Calculated properties

Task: estimate the PBEsol result for La migration by the interstitial mechanism in Si2N2O [Cmc21] (path: the lowest for long-range travel along one line, charge +3) (remark: not checked against measurements).
Answer: migration barrier 1.57 eV, migration volume (positive if pressure raises the barrier) -0.2 Å³, slope of the migration barrier with tensile biaxial strain in the (001) plane -25 meV/% and slope of the migration barrier with tensile strain under uniaxial stress along [100] 15 meV/%

Q: What does r2SCAN give for a Zn atom (bonded to 4 O; 3.34 Å from the defect) at an O vacancy holding one H (charge +1; as H on metal; the missing O was bonded to 2 In, 1 Ga and 1 Zn; nearest metals Ga at 2.0 Å, In at 2.3 Å, Zn at 2.3 Å, In at 2.4 Å and Zn at 3.3 Å) in amorphous InGaZnO4 (remark: not checked against measurements; a learned potential made the glass; without the cell's charged background, about 0.2 eV higher per unit of positive charge; with the core hole its sign may differ)?
A: The initial-state Zn 1s binding-energy shift (relative to its element's mean in the defect-free film) is 0.12 eV and the initial-state Zn 1s binding-energy shift (relative to the same atom without the defect) is 0.21 eV.

Q: What does RPBE//r²SCAN+rVV10 give for the reaction O(surface) + F2(g) → 2 F(surface) + 1/2 O2(g) on F-bearing a-Al2O3 in a rearranged geometry after 1:2 exchange of O for F at 5.4 O sites/nm² (1.11 nm² cell) (remark: not checked against measurements; a rebuilt layer, which a real surface needn't reach; one patch of a glass that a learned potential made)?
A: The mean reaction energy (from zero up to this coverage) is -3.97 eV.

Task: estimate the optB88-vdW//rev-vdW-DF2 result for Mo(CO)6* dissociation to Mo(CO)5* + CO* on Mo3Si(110)-Si (remark: the same calculation in rev-vdW-DF2 missed its lab check).
Answer: activation barrier from the adsorbed reactant 0.79 eV and energy of the transition state relative to the gas-phase reactant 0.26 eV

Task: estimate the scalar-relativistic r²SCAN result for an isolated pair of neutral Ni and Os atoms (lowest electronic state found, relative to the separate atoms) (remark: not checked against measurements).
Answer: interaction energy (0.8 Å apart) 410.0 eV and interaction energy (0.9 Å apart) 237.6 eV

Q: What does LDA give for wurtzite Al0.75Sc0.25N with Zn on 4.17% of the cation sites and Zr on 4.17% of the cation sites (stress-free, one quasi-random Al32Sc12Zr2Zn2N48 cell) (remark: not checked against measurements)?
A: The lattice constant a is 3.232 Å and the lattice constant c is 4.948 Å.

Q: What does r²SCAN-D4//ωB97X-D3(BJ) give for dissociative electron attachment to gas-phase YH2(NH2) yielding H⁻ and YH(NH2) (remark: not checked against measurements)?
A: The thermochemical threshold energy at 0 K is 2.29 eV.

Task: estimate the LAK on r²SCAN geometries result for an O atom (bonded to 3 Ga; 2.94 Å from the defect) at an O vacancy holding one H (charge +1; as H on metal; the missing O was bonded to 2 In and 1 Ga; nearest metals Ga at 1.9 Å, In at 2.2 Å, In at 2.4 Å, Ga at 3.0 Å and Ga at 3.4 Å) in amorphous In-Ga oxide (In:Ga = 1:2) (remark: such values missed their lab check; a learned potential made the glass).
Answer: quadrupole coupling C_Q of ¹⁷O 5.92 MHz